Simulation summary

Task: estimate the r2SCAN+D4 result for Nb5S2 (space group I4/mmm).
Answer: shear modulus 35 GPa and Young's modulus 93 GPa

Task: estimate the r2SCAN meta-GGA result for a (311)-oriented AgAl2 surface (space group Fm-3m).
Answer: surface energy 1.13 J/m²

Q: What does DD-RSH-CAM with spin-orbit coupling give for In2GeTe6 (space group C2/c)?
A: The theoretical band gap is 1.34 eV.

Q: What does r2SCAN meta-GGA give for ThSiSe (space group P2_1/m)?
A: The volume is 24.0 Å³ per atom.

Task: estimate the r2SCAN meta-GGA result for NbO(AsO4) (space group Cc).
Answer: theoretical band gap 3.84 eV

Task: estimate the r2SCAN meta-GGA result for Zr8Ga3Ge11BiTe (space group Amm2).
Answer: share of the equilibrium shape on its main form of face 88 %

Q: What does BEEF-vdW against the same mixture relaxed again give for ScHfZr3C4Sb (space group P63mc) (compare: mixture)?
A: The energy in BEEF-vdW above the mixture of its competing phases is 45 meV per atom.

Q: What does r2SCAN+D4 give for PoTe2 (space group P-3m1)?
A: The bulk modulus is 23 GPa.